At the r²SCAN level, In4AsSb3 [Pmm2] (remark: without LO-TO splitting) shows a highest-frequency Γ mode without LO–TO splitting of 203 cm⁻¹.

According to vdW-DF2, Y4N3 [I4/mmm] has a DOS within ~0.2 eV of EF of 0.355 states/eV per atom.